crystal  case  theory  remark  ionisation energy (from the bulk band edge, mean of both faces) [eV]
unsupported 6-cation-layer (100) slab cleaved from ferroelectric o-ZrO2 (Pca21)  polar c axis, coverage of 2 HCl per 26 Å² on each face  HSE06 on r²SCAN+rVV10 geometries  this method missed its lab check; sensitive to the arrangement of H; the k-mesh can miss a band edge  9.60
free-standing Hf0.5Zr0.5O2 slab (parent phase: tetragonal P42/nmc, orientation: (101), cation layers: 5)  orientation referred to a 3.6 Å × 3.6 Å × 5.2 Å cell, cation planes alternately Hf and Zr, 1 surface O per 45 Å² on each face replaced with 2 Cl apiece  one-shot HSE06 on r²SCAN+rVV10 orbitals and geometries  this method missed its lab check; the k-mesh can miss a band edge  9.43
free-standing HfO2 slab (parent phase: tetragonal P42/nmc, orientation: (001), cation layers: 6)  planes indexed in a 3.6 × 3.6 × 5.2 Å lattice, strained by +1.5% along both in-plane axes, bare surfaces  HSE06 on r²SCAN+rVV10 geometries  this method missed its lab check; it may have no barrier to the lower form; only metastable; the k-mesh can miss a band edge  8.75